Computed values

compound  space group  case  theory  computed energy separation between the highest filled and lowest empty states [eV]
In5PAs3Sb  C2  Ge substituting for As (site 2 of 3), 1 in 9  r²SCAN  0.000